## Ti2InC MAX phase, (10-10) surface plane
r²SCAN results
WF: 4.1 eV